one P atom on free-standing monolayer h-BN with a vacancy cluster of one N and its three nearest neighbours / r2SCAN+rVV10 (remark: r2SCAN+rVV10 missed the one such barrier measured; the atom falls into the opening, which then holds it; a hop in from further out wasn't calculated; leaving the opening costs more) / barrier to pass through the sheet from where it lands: 0.00 eV
ordered Hf0.5Zr0.5O2 in Pc, No. 7, (W_Hf + C_O) complex, polar orthorhombic, layer-by-layer Hf/Zr ordering on (001), defect charge 0, O site (nearest neighbors: 2 Hf at 2.04–2.13 Å, 1 Zr at 2.17 Å) / DFT (r2SCAN) (remark: such values missed their lab check, which had only other elements; the frozen core may make Hf's shifts 10 to 20% too large) / initial-state Hf 4f binding-energy shift from the perfect crystal (one atom 3.0 Å from the defect's centre): -0.09 eV
tetragonal TiSrO3 in I4/mcm, No. 140, Ag_Ti defect, total magnetization (μB): 1 for q = -2, 0 for q = -3 / DD-r2SCAN (remark: depends on the cell's size; may include a distortion of the host itself) / mass-weighted displacement ΔQ between the charge states (-2/-3): 4.06 amu^½ Å / largest displacement of an atom between the charge states (-2/-3): 0.30 Å
monoclinic ZrO2, Ge_Zr defect, charge state 0, defect concentration 1×10²⁰ cm⁻³, orientational average / HSE06 (partly with r2SCAN force constants) + T-matrix and Boltzmann transport (remark: the same calculation in r2SCAN missed its lab check; the host's anharmonic force constants fit less well than usual) / lattice thermal conductivity at 300 K (free paths limited by boundaries to 20 nm): 4.63 W/(m K) / lattice thermal conductivity at 300 K (free paths limited by boundaries to 100 nm): 6.55 W/(m K) / lattice thermal conductivity at 300 K (free paths limited by boundaries to 1000 nm): 8.48 W/(m K)